| compound | space group | case | experiment | theory | remark | result |
|---|---|---|---|---|---|---|
| HfZr2TaS8 | - | Sc-for-Zr substitution (ScZr) (site 1 of 2) in a sheet, substituted fraction x = 1/4 | - | PBEsol | - | electronic DOS in a window of about ±0.4 eV centered on the Fermi energy 0.192 states/eV per atom |
| TaS2 | - | Nb-for-Ta substitution (NbTa) in a sheet, biaxial ε_∥ = +4%, doping level 1 in 12 | - | PBE | - | ΔE_sub -0.1 eV |
| face-centered cubic Co | - | (111) face, 4.1 Å thick film | Co (fcc, Fm-3m): work function = 5 eV | r2SCAN | - | WF 4.9 eV |
| 4H-Ag | P63/mmc | (10-10) surface, 10.2 Å film | - | PBE | - | mean nearest-neighbour distance 2.895 angstrom; slab thickness between the outermost nuclei 9.033 angstrom; shortest interatomic contact 2.865 angstrom |
| GaBP2 | P3m1 | (11-20) face, 3.5 Å thick film | - | RPBE | - | E_vac − E_CBM 4.2 eV |
| BiSbTe3 | R3m | sheet, 1 layer | - | HSE06@PBE | doubtful | IP 5.3 eV |
| In3AlGa2N6 | Cm | - | - | HSE06+D4 | doubtful: it includes the strain energy of another functional's geometry | energy relative to the composition-weighted average of InGaN2 and InAlN2 in their R3m forms -0.830 meV atom⁻¹ |
| HfZrS2Te2 | P3m1 | neutral antisite Hf on the Zr sublattice (HfZr), pure-element reservoirs, 24-atom supercell | - | MACE-MPA-0 (machine-learned potential) | doubtful: it includes the strain energy of another functional's geometry | formation energy 0.0 eV |
| Ga2AlInO6 | R3 | neutral Ga-on-In antisite, 40-atom cell | - | PBE | - | mean radial shift ⟨Δr⟩ of the defect's first neighbours (negative if inward) -0.109 angstrom; largest displacement of a host atom 0.151 angstrom |
| MgZnO2 | Pmc2_1 | (010) face, 22.4 Å thick film | - | PBEsol | - | IP 5.2 eV |
| HgGeSb2 | R3m | - | - | r2SCAN | - | calculated E_g 0.0 eV |
| ZrSnSiGeO8 | Pmmm | - | - | SevenNet-0 (machine-learned potential) | - | θ_D from elastic constants 624.6 K |